DFT results

| formula | space group | system | method | remark | result |
|---|---|---|---|---|---|
| Ag₅Cu₄ | I4/mmm | - | PBEsol | - | lowest optical phonon at the zone centre (negative if imaginary) 50.76 cm⁻¹ |
| KNCO | R3m | - | HISS | - | theoretical band gap 6.49 eV |
| Ni₂AgSn | Ama2 | (100) face, 6.6 Å thin film | LDA | doubtful: it includes the strain energy of another functional's geometry | surface energy 1.32 J/m² |
| AlBN₂ | R3m | neutral Al vacancy, 64-site supercell | PBEsol | doubtful: the moment doesn't fit the electron count, so bands are partly filled on this k-mesh | theoretical widest gap near the Fermi level 2.065 eV; theoretical gap between filled and empty levels 0.000 eV |
| TiRhCo₂ | P4/mmm | - | vdW-DF-cx | - | density of states within about 0.4 eV of the Fermi level 1.329 states/eV per atom |
| Cs₂AgNbS₄ | Fddd | (010) face, 17.6 Å thin film | HISS+SOC | - | ionization potential 5.59 eV |
| InSe₂ | C2/m | free-standing 2D crystal, 3-layer-thick film | HSE03 | - | ionization potential 5.93 eV |
| Ga₂AlAs₃ | Cc | Te substituting for As (site 3 of 3), substitution level 1/24 | r2SCAN | - | lattice constant a 12.06 Å; lattice constant b 6.954 Å; lattice constant c 7.759 Å; mean distance from the doped site to its 4 nearest neighbours 2.696 Å; change in volume per atom 1.587 % |
| ordered SrSe₀.₈Te₀.₂ | I4/m | - | r2SCAN | - | volume 32.2 Å³ per atom |
| FrRb2TaTe4 | I-42m | - | PBEsol | - | hole mass (harmonic mean over directions) 0.809 m_e; elastic constant C11 25.74 GPa; elastic constant C12 4.25 GPa; elastic constant C13 3.99 GPa; elastic constant C33 26.73 GPa |
| BaGdO₃ | R-3c | (10-10) face, 5.3 Å thin film | PBEsol | - | largest spin moment on one atom 6.521 μB |
| FeCo₄Pd₄Pt | Pmm2 | - | EAM (force field) | - | transverse speed of sound in a polycrystal 2.335 km/s; elastic Debye temperature 331.6 K |
| InGa3AsSb3 | R3m | neutral In-on-Sb antisite (next to 3 Ga and 1 In), 32-atom cell, from the pure elements | r2SCAN | - | formation energy 1.39 eV |
| Ti3Ru | Cmcm | (010) surface, 8.8 Å film | SevenNet-0 (machine-learned potential) | - | surface energy 1.68 J/m² |
| TiTa₂Nb₆ | C2/m | - | PET-MAD-S 1.6 (machine-learned potential) | - | volume 18.1 Å³ per atom |
| LiBaP | P6₃/mmc | (11-20) face, 6.7 Å thin film | r2SCAN | - | surface energy 0.85 J/m² |